formula & space group & case & theory & remark & result \\
\hline
SiC & P63mc & slip by 1/3[2-1-10] on (0001), 4H polytype, in the shuffle set & r2SCAN & not checked against measurements & unstable stacking-fault energy, relaxed only along the normal 4288 mJ/m²; u_max/u_slip on the γ-line, with relaxation only perpendicular to the slip plane 0.5; maximum restoring stress, relaxation along the plane normal only 44.87 GPa \\
gas-phase EI fragmentation pathway MnBr(CO)₅ + e⁻ → Mn(CO)₅ + Br⁺ + 2e⁻ & - & - & B2GP-PLYP-D3(BJ)//ωB97X-D3(BJ) & not checked against measurements; the double hybrid and the other functionals disagree & thermochemical threshold at 0 K 13.79 eV \\
the reaction PH* → H* + P* on Ni-terminated δ-Ni2Si(100) (axes b < a < c) & - & - & harmonic transition-state theory on optB88-vdW//rev-vdW-DF2 & the same calculation in rev-vdW-DF2 missed its lab check on barriers & base-10 logarithm of the forward reaction rate constant in s⁻¹ at 200 °C 12.4; base-10 logarithm of the forward reaction rate constant in s⁻¹ at 300 °C 12.6; base-10 logarithm of the forward reaction rate constant in s⁻¹ at 400 °C 12.7 \\
the gas-phase ligand exchange SiHCl3 + AlI3 → SiHCl2I + AlClI2 & - & - & CCSD(T)//ωB97X-D3(BJ) & not checked against measurements & reaction enthalpy ΔHr (298 K) 10.0 kJ/mol \\
surface reaction Me-amd(ads) + N₂H₄(ads) → HMe-amd(ads) + NH₂NH(ads) on Rh(111) & - & HMe-amd: N,N'-dimethylacetamidine, Me-amd: N,N'-dimethylacetamidinate & harmonic transition-state theory on r²SCAN+rVV10//rev-vdW-DF2 & the same calculation in rev-vdW-DF2 missed its lab check on barriers; the slab's lower magnetic state isn't used & 200 °C forward rate constant per site at unit coverages, log10(k/s⁻¹) 7.1; 300 °C forward rate constant per site at unit coverages, log10(k/s⁻¹) 7.7; 400 °C forward rate constant per site at unit coverages, log10(k/s⁻¹) 8.1; log10 kb (s⁻¹ per site, unit coverages) at 300 °C 6.3 \\
Co(0001) (clean surface) & - & surface Co atom (bonded to 9 Co, and to N of the adsorbate; 0.2 Å above the adsorbate-free surface's top heavy atom) beside the adsorbed product of the step aniline → NHPh* + H* (aniline dissociates at a bond to H), coverage 1.19 per nm² & r²SCAN ΔSCF on r²SCAN+rVV10 geometries & its lab check passed, but had no case like this; its calibration, in a metal, may not carry over; the product may have lower forms; about the mean of a spin-split line & EB(Co 2p3/2) (EF = 0, calibrated to one experimental line) 778.43 eV \\
titanium disilicide & #70 & C54 structure, axes b < a < c, in shear on (001) along [010], other stresses relaxed & r2SCAN & past the first instability in r2SCAN & smallest silicon–silicon separation at maximum stress between atoms that were neighbours at zero strain 2.48 Å; d_max(Si–Si) at peak stress over the neighbour pairs of the undeformed lattice 2.78 Å; shortest Ti–Si bond length at peak stress among bonds present in the unstrained crystal 2.51 Å; maximum Ti–Si bond length at peak stress (bonds as defined in the unstrained crystal) 2.79 Å \\
c-boron nitride & - & missing B atom, charge 0, spin 3/2, about Td symmetry, nucleus: B with 4 N at 1.56 Å, 2.97 Å from the atom with the most spin, mean of 6 alike & r²SCAN on HSE06 geometries & in a test radical the isotropic part was over 25% off the all-electron value & isotropic ¹¹B hyperfine coupling constant -0.47 MHz; dipolar hyperfine coupling T of ¹¹B (A∥ = a_iso + 2T) 0.35 MHz \\
gaseous AlCl3(C2H4) & - & name: trichloro(ethylene)aluminium & ωB97X-D3(BJ) & - & ZPE correction 1.606 eV \\
bare NiAl(110) surface & - & Al atom (bonded to H and N, and to 2 Ni of the surface) of intact adsorbed AlH3(NMe3), coverage 1.08 per nm² & PBEsol ΔSCF on r²SCAN+rVV10 geometries & its lab check passed, but had no case like this & Al 2p3/2 relative binding energy (substrate line set to zero) 0.72 eV \\
the aqueous equilibrium [Si(H2SiO4)(OH)3]⁻ ⇌ [SiO(H2SiO4)(OH)2]²⁻ + H⁺ & - & ligand, in any protonation state: silicate & ωB97M-V/C-PCM//B3LYP-D4 with no outer waters and a literature proton hydration energy & the same calculation in ωB97M-V/SMD missed its lab check & acidity constant pK_a at 25 °C 19.4 \\
initially bare α-quartz SiO2(0001), closed by siloxane bridges, after replacing 3.5 O per nm² by 2 F each & - & 1.44 nm² cell & r²SCAN+rVV10 & a rebuilt layer, which a real surface needn't reach & VBM of the upper half of the slab vs. vacuum -9.43 eV; local LUMO energy in the slab's upper half (vacuum level as zero) -2.12 eV \\
molybdenum disilicide & #139 & freestanding 1.17 nm (001) film, 9 atomic layers, both faces Si-terminated and cut 1.29 Å above the next Mo layer, with 9.7 F atoms/nm² adsorbed in an ordered layer on the top face, 300 K, current along [010] & RPBE on rescaled r²SCAN geometries & not checked against measurements & ballistic-limit G/W (chemical potential shift Δμ = -0.2 eV) 6.06 G₀/nm; ballistic-limit G/W (chemical potential shift Δμ = -0.1 eV) 5.38 G₀/nm; ballistic-limit G/W (chemical potential shift Δμ = +0.1 eV) 5.86 G₀/nm; ballistic-limit G/W (chemical potential shift Δμ = +0.2 eV) 6.03 G₀/nm \\
the gas-phase dissociative ionization e⁻ + SiCpF2 → SiF2 + Cp⁺ + 2 e⁻ & - & - & CCSD(T)//ωB97X-D3(BJ) & not checked against measurements & thermochemical threshold at 0 K 9.41 eV \\
Ru(0001) (clean surface) & - & C atom (bonded to H, 2 C and Mg; one of 2 alike) of intact adsorbed MgCp2, coverage 0.99 per nm² & r²SCAN on r²SCAN+rVV10 geometries & partly dissociated, with a bond stretched by over 18% & ground-state QTAIM charge of C -0.34 e; final-state Bader charge of C, including the core-hole charge -1.37 e; screening electrons gained by the adsorbate with the core hole (Bader count, which overstates charge transfer) 0.78 \\
WOCl₄ on bare alpha-Al₂O₃(0001) & - & coverage 0.73 per nm², reacted: split into WOCl2 (on Al and O) and 2 × Cl (on Al), 2 W-Cl bonds opened & rev-vdW-DF2//r²SCAN+rVV10 & not checked against measurements; other products may be lower & adsorption energy of the reacted state relative to the gas-phase molecule (negative if exothermic) -2.99 eV \\
a-InGaZnO₄ (low density, 5.53 g/cc) & - & Zn atom (bonded to 4 O; 3.69 Å from the defect) at an O vacancy holding two H (charge 0; as two H on metals; the missing O was bonded to 4 In; nearest metals In at 2.1 Å, In at 2.3 Å, In at 2.3 Å, In at 2.5 Å and Zn at 3.5 Å) & LAK on r²SCAN geometries & such values missed their lab check; a learned potential made the glass; the structure isn't a minimum in HSE06 & C_Q (e²qQ/h) of ⁶⁷Zn -24.6 MHz \\
beta-silicon nitride & - & pair made of a C-for-N substitution and a C-for-Si substitution, charge +3, on the N site with 3 Si at 1.73 to 1.74 Å, atom: N with 1 C at 1.32 Å and 2 Si at 1.78 to 1.95 Å, 1.3 Å from the defect & r²SCAN ΔSCF & such values missed their lab check & initial-state component of the nitrogen 1s XPS chemical shift, referenced to the same crystallographic site in the defect-free host 4.06 eV \\
a-InGaZnO (In:Ga:Zn = 2:1:1) & - & O atom (bonded to 2 In and 2 Ga; 3.16 Å from the defect) at an O vacancy (charge +2; the missing O was bonded to 2 In, 1 Ga and 1 Zn; nearest metals In at 2.1 Å, Zn at 2.4 Å, Ga at 2.4 Å, In at 2.7 Å and In at 3.5 Å) & r2SCAN & not checked against measurements; a learned potential made the glass; the structure isn't a minimum in HSE06; without the cell's charged background, about 0.2 eV higher per unit of positive charge; with the core hole its sign may differ & initial-state ΔBE(O 1s) vs. the O mean in the defect-free film 0.53 eV; defect-induced initial-state shift in the O 1s binding energy of the same atom 0.23 eV \\
HBr adsorbed on the clean, buckled-dimer Si(100)-p(2×2) surface & - & coverage 0.85 per nm², reacted: split into Br (on Si) and H (on Si), 1 Br-H bond opened & r²SCAN+rVV10 & this method missed its lab check & adsorption energy of the reacted state relative to the gas-phase molecule (negative if exothermic) -3.00 eV \\
CF₃C(O)₂CHC(O)CF₂O(ads) → CF₃C(O)₂CHC(O)CFO(ads) + F(ads) on the Cu(111) surface & - & - & rev-vdW-DF2 & this method missed its lab check; the saddle is mainly another motion than the bond's breaking & activation barrier relative to the adsorbed reactant 0.23 eV \\
amorphous In-Ga-O with In:Ga = 1:1 & - & O atom (bonded to 1 In and 2 Ga; 3.40 Å from the defect) at interstitial H (charge +1; as a hydroxyl; nearest metals In at 2.7 Å, Ga at 2.7 Å, In at 2.7 Å, Ga at 2.8 Å and In at 2.9 Å) & LAK on r²SCAN geometries & such values missed their lab check; a learned potential made the glass; includes a lasting rearrangement of the glass & ¹⁷O QCC (C_Q) 5.10 MHz \\
SiMe2(NMe2)2 adsorbed on bare β-Mo2N(001) & - & coverage 0.69 per nm², intact & r²SCAN+rVV10 & the surface is metastable, as it has a lower form & energy cost of deforming the surface to its adsorbed geometry 0.21 eV; E(adsorbate in adsorbed geometry) − E(relaxed free adsorbate) 0.84 eV; interaction energy between the distorted adsorbate and distorted surface -3.11 eV; nonlocal dispersion component of E_ads -0.97 eV \\
gas-phase dissociative electron attachment e⁻ + Zn(tBu)2 → Zn(tBu) + tBu⁻ & - & - & ωB97M-V//ωB97X-D3(BJ) & not checked against measurements & thermochemical threshold at 0 K 2.52 eV \\